Simulation summary

Within r2SCAN, a Ga atom (bonded to 4 O; 3.91 Å from the defect) at an O vacancy holding one H (charge +1; as H on metal; the missing O was bonded to 2 In, 1 Ga and 1 Zn; nearest metals Ga at 1.8 Å, In at 2.2 Å, In at 2.6 Å, Zn at 3.6 Å and Zn at 3.7 Å) in underdense amorphous InGaZnO4 of density 5.53 g/cm³ (remark: such values missed their lab check; a learned potential made the glass; includes a lasting rearrangement of the glass) is found to have a quadrupole coupling C_Q of ⁷¹Ga of 23.4 MHz and a field-gradient asymmetry η of 0.76.